{"compound": "KVOF3", "space_group": "Cm", "method": "r2SCAN+rVV10", "calculated density [g/cm³]": 3.06, "formation energy with respect to competing phases [meV per atom]": 45, "atomisation energy per atom [eV per atom]": 4.98}
{"compound": "nickel trifluoride (NiF3)", "space_group": "Imma", "method": "r2SCAN+U", "calculated density [g/cm³]": 3.20, "formation energy with respect to competing phases [meV per atom]": 37, "density of states at the Fermi level [per eV per atom]": 0.11}
{"compound": "GdAu2", "space_group": "P6_222", "method": "r2SCAN", "calculated density [g/cm³]": 13.98, "formation energy with respect to competing phases [meV per atom]": 90, "atomisation energy per atom [eV per atom]": 4.38, "density of states at the Fermi level [per eV per atom]": 0.43}
{"compound": "IrCu", "space_group": "P4/mmm", "system": "no spin", "method": "PBE", "calculated density [g/cm³]": 15.96, "atomisation energy per atom [eV per atom]": 5.40, "density of states at the Fermi level [per eV per atom]": 0.73}
{"compound": "Cs2V2HF5", "space_group": "P4/mmm", "method": "r2SCAN+U", "calculated density [g/cm³]": 4.99, "formation energy with respect to competing phases [meV per atom]": 43}
{"compound": "RbNa3SnO3", "space_group": "P2_1", "method": "r2SCAN", "calculated density [g/cm³]": 3.18, "formation energy with respect to competing phases [meV per atom]": 43, "atomisation energy per atom [eV per atom]": 3.44}
{"compound": "PdAlF5", "space_group": "Imma", "system": "no spin", "method": "r2SCAN+rVV10", "calculated density [g/cm³]": 3.59, "atomisation energy per atom [eV per atom]": 4.54}
{"compound": "ordered CoSe0.5S1.5", "space_group": "P2_1", "method": "r2SCAN", "calculated density [g/cm³]": 5.47, "formation energy with respect to competing phases [meV per atom]": 22, "atomisation energy per atom [eV per atom]": 3.88, "density of states at the Fermi level [per eV per atom]": 0.27}
{"compound": "Na2MgNiF6", "space_group": "Pc", "method": "r2SCAN+U", "calculated density [g/cm³]": 3.51, "formation energy with respect to competing phases [meV per atom]": 14}
{"compound": "Mn2CrO4 spinel", "space_group": "Fd-3m", "method": "r2SCAN+rVV10", "calculated density [g/cm³]": 4.93, "formation energy with respect to competing phases [meV per atom]": 224, "atomisation energy per atom [eV per atom]": 5.19}
{"compound": "MgCu2Al", "space_group": "Fm-3m", "method": "PBE", "calculated density [g/cm³]": 5.19, "formation energy with respect to competing phases [meV per atom]": 37, "atomisation energy per atom [eV per atom]": 3.18, "density of states at the Fermi level [per eV per atom]": 0.24}
{"compound": "Sc5Rh", "space_group": "Cmcm", "method": "PBE", "calculated density [g/cm³]": 4.05, "atomisation energy per atom [eV per atom]": 4.70, "density of states at the Fermi level [per eV per atom]": 1.37}